compound  symmetry  system  functional  remark  result
hafnium(IV) oxide (HfO2)  Pca2_1  pair made of Sc substituting for Hf and Sr substituting for Hf  HSE  the host may rearrange around Sc_Hf–Sr_Hf(+2); the host may rearrange around Sc_Hf(+1); the host may rearrange around Sr_Hf(+2)  binding energy for Fermi level at the host's own trapped hole's level (positive if bound) 0.31 eV
α-Al2O3  R-3c  Mg on Al's site next to interstitial H  HSE  -  binding energy for (Mg_Al-H_i)^{2+} formed from Mg_Al^{+} + H_i^{+} (positive if bound) 0.59 eV; binding energy for (Mg_Al-H_i)^{0} formed from Mg_Al^{-} + H_i^{+} (positive if bound) 0.75 eV; binding energy for (Mg_Al-H_i)^{2-} formed from Mg_Al^{-} + H_i^{-} (positive if bound) -0.33 eV
beta-gallium sesquioxide  C2/m  pair made of C substituting for O and Fe substituting for Ga  HSE  the host may rearrange around C_O–Fe_Ga(+6); C_O–Fe_Ga(+6) may not be converged; C_O(+5) may not be converged  binding energy for Fermi level at the host's own trapped hole's level (positive if bound) 2.22 eV
ordered Hf0.5Zr0.5O2  Pc  pair made of Sc substituting for Hf and Sc substituting for Hf, ordered alloy structure  HSE  -  binding energy for (Sc_Hf-Sc_Hf)^{0} formed from Sc_Hf^{0} + Sc_Hf^{0} (positive if bound) 1.09 eV; binding energy for (Sc_Hf-Sc_Hf)^{2-} formed from Sc_Hf^{-} + Sc_Hf^{-} (positive if bound) -0.15 eV
monoclinic zirconium(IV) oxide  P2_1/c  pair made of Si substituting for Zr and a Zr-site vacancy  HSE  Si_Zr–v_Zr(-4) may not be converged; v_Zr can rearrange into a lower defect  binding energy for (Si_Zr-V_Zr)^{4-} formed from Si_Zr^{0} + V_Zr^{4-} (positive if bound) 2.13 eV
low quartz (silicon(IV) oxide)  -  pair made of F substituting for O and a Si-site vacancy  PBE0  -  binding energy for (F_O-V_Si)^{+} formed from F_O^{+} + V_Si^{0} (positive if bound) 3.02 eV; binding energy for (F_O-V_Si)^{0} formed from F_O^{+} + V_Si^{-} (positive if bound) 4.71 eV
diamond cubic elemental silicon  -  pair made of an Au substitutional and a Bi substitutional  HSE  -  binding energy for p-type limit, EF = Ev (positive if bound) 0.06 eV; binding energy for EF = Ev + Eg/2 (positive if bound) 0.57 eV; binding energy for n-type limit, EF = Ec (positive if bound) 1.07 eV; binding energy for neutral defects (positive if bound) 1.10 eV
InGaZnO4  P2/m  Hf on In's site next to a vacancy of Ga, an ordered alloy  PBE0  the host may rearrange around Hf_In–v_Ga(+1); Hf_In–v_Ga can rearrange into a lower defect; the host may rearrange around v_Ga(0); v_Ga can rearrange into a lower defect  binding energy for (Hf_In-V_Ga)^{+} formed from Hf_In^{+} + V_Ga^{0} (positive if bound) 0.17 eV
2H-moly disulfide  P6_3/mmc  pair made of Ti substituting for Mo and a Mo-site vacancy  r²SCAN  Ti_Mo–v_Mo(-3) may not be converged  binding energy for (Ti_Mo-V_Mo)^{3-} formed from Ti_Mo^{2-} + V_Mo^{-} (positive if bound) -0.11 eV
zinc-blende GaAs  F-43m  In on Ga's site next to a vacancy of Ga  HSE  In_Ga–v_Ga can rearrange into a lower defect; v_Ga can rearrange into a lower defect  binding energy for p-type limit, EF = Ev (positive if bound) 0.07 eV; binding energy for EF = Ev + Eg/2 (positive if bound) 0.13 eV; binding energy for n-type limit, EF = Ec (positive if bound) 0.08 eV; binding energy for neutral defects (positive if bound) 0.07 eV
hafnon (hafnium(IV) silicate)  -  pair made of F substituting for O and H in an interstitial position  r²SCAN  the host may rearrange around F_O–H_i(-2); the host may rearrange around F_O(-1)  binding energy for (F_O-H_i)^{2-} formed from F_O^{-} + H_i^{-} (positive if bound) -0.32 eV
4H-SiC  P63mc  N on C's site next to interstitial O  HSE  -  binding energy for (N_C-O_i)^{+} formed from N_C^{+} + O_i^{0} (positive if bound) 0.38 eV; binding energy for (N_C-O_i)^{-} formed from N_C^{+} + O_i^{2-} (positive if bound) 1.58 eV